Computed values

DFT (LDA) predicts that Fe2 Mn5 Ni3 in P4/mmm, #123 has a density of states within about 0.2 eV of the Fermi level of 1.109 states/eV per atom, a spin polarisation near the Fermi level of 15.79 % and a largest spin moment on one atom of 3.262 μB.
DFT (LDA) predicts that a thin film exposing the (100) face of Sb1 Sc5 Se5 (approximately 12 Å thick, indexed in the unit cell of the ordered structure) has a density of states within about 0.2 eV of the Fermi level of 0.515 states/eV per atom.
DFT (r2SCAN) gives the (10-10) surface of Sc3Ru3BP2 in P-62m (11.3 Å film) a density of states within about 0.2 eV of the Fermi level of 0.429 states/eV per atom.
DFT (r2SCAN) predicts that Ag2 Ga1 S4 Sr1(1 0 0) surface in I-42m, #121 (film 16.8 angstroms in thickness) (remark: doubtful: the cells may differ in a second way, such as a distortion that only some of them made, so their differences needn't come from the stated change) has a density of states within about 0.2 eV of the Fermi level of 0.374 states/eV per atom.
DFT (PBEsol) gives rock-salt ZrN(0 0 1) surface (film 9.1 angstroms in thickness) a density of states within about 0.2 eV of the Fermi level of 0.412 states/eV per atom.
DFT (LDA) predicts that Fe1 Ge1 Mn1(0 1 0) surface in Pmmn, #59 (film 5.7 angstroms in thickness) has a density of states within about 0.2 eV of the Fermi level of 1.148 states/eV per atom, a spin polarisation near the Fermi level of -44.22 % and a largest spin moment on one atom of 3.426 μB.
hybrid DFT (HSE06) gives the (100) surface of phi-AgIn2 in I4/mcm (13.6 Å film) a density of states within about 0.2 eV of the Fermi level of 0.390 states/eV per atom.
DFT (LDA) predicts that the (001) surface of Ca2RhN2 in I4/mmm (12.2 Å film) has a density of states within about 0.2 eV of the Fermi level of 0.750 states/eV per atom.
r2SCAN+SOC gives MnP-type IrSi(0 1 0) surface (film 8.1 angstroms in thickness) a density of states within about 0.2 eV of the Fermi level of 0.448 states/eV per atom.
hybrid DFT (HSE06) predicts that In1 Pd1 Ti1 Zr1(1 1 0) surface in P4mm, #99 (film 6.4 angstroms in thickness) has a density of states within about 0.2 eV of the Fermi level of 0.472 states/eV per atom.
hybrid DFT (HSE06) predicts that Al1 Pd1 Y4 Zn2(10-10) surface in R-3m, #166 (film 5.7 angstroms in thickness) has a density of states within about 0.2 eV of the Fermi level of 0.541 states/eV per atom.
DFT (PBEsol) gives Au4Cu5Zn in C2/m a density of states within about 0.2 eV of the Fermi level of 0.287 states/eV per atom.
DFT (LDA) predicts that Au1 Ga1 Mg2 Sr1(1 0 0) surface in I4mm, #107 (film 6.6 angstroms in thickness) has a density of states within about 0.2 eV of the Fermi level of 0.601 states/eV per atom.
DFT (r2SCAN) predicts that Ti4 W1(0 0 1) surface in P21/m, #11 (film 13.8 angstroms in thickness) has a density of states within about 0.2 eV of the Fermi level of 1.310 states/eV per atom.
vdW-DF-C09 gives Cl1 H1 Sc1 in R-3m, #166 a density of states within about 0.2 eV of the Fermi level of 0.206 states/eV per atom.
hybrid DFT (HSE06) gives C4 Nb1 Ta2 Ti1(1 1 0) surface in P4/mmm, #123 (film 11.0 angstroms in thickness) a density of states within about 0.2 eV of the Fermi level of 0.306 states/eV per atom.